DFT results

[HSE06] Sc3Sn [P6_3/mmc] (remark: without LO-TO splitting): top zone-centre optical mode = 256 cm-1
[MACE-MPA-0 (machine-learned potential)] Lu3ScS8 [P1] (remark: without LO-TO splitting): top zone-centre optical mode = 483 cm-1
[HSE06] CoPt3O6 [Cmmm] (remark: not the ground state; without LO-TO splitting): top zone-centre optical mode = 775 cm-1
[MACE-MPA-0 (machine-learned potential)] In3AlPAs3 [R3m], +3% uniaxial strain along [1-100] (remark: without LO-TO splitting): top zone-centre optical mode = 327 cm-1